Computed values

La8PdAu2 (No. 12)
functional: r2SCAN
resistivity–mean free path product along the worst axis: 31.6 ×10⁻¹⁶ Ω m²

Sr5Zn6 (No. 65)
functional: r2SCAN
resistivity–mean free path product along the worst axis: 39.0 ×10⁻¹⁶ Ω m²

Hf2TiIrAu2Al3 (Amm2)
functional: r2SCAN
resistivity–mean free path product along the worst axis: 47.1 ×10⁻¹⁶ Ω m²

TiFe3Ni12 (No. 123)
functional: r2SCAN
resistivity–mean free path product along the worst axis: 26.1 ×10⁻¹⁶ Ω m²
degree of spin polarization of the current: 46 %

ZrPtAl (No. 62)
functional: r2SCAN
resistivity–mean free path product along the worst axis: 27.9 ×10⁻¹⁶ Ω m²

Ti2Ge3 (No. 64)
functional: r2SCAN
resistivity–mean free path product along the worst axis: 64.5 ×10⁻¹⁶ Ω m²

Na6PtGe2 (R-3m)
functional: r2SCAN
resistivity–mean free path product along the worst axis: 137 ×10⁻¹⁶ Ω m²

BaAu2Ga (No. 59)
functional: r2SCAN
resistivity–mean free path product along the worst axis: 129 ×10⁻¹⁶ Ω m²